First-principles data

Compound & Symmetry & Functional & Bulk modulus [GPa] \\
\hline
Cu5 Hg1 & Cmmm & PBEsol & 149 \\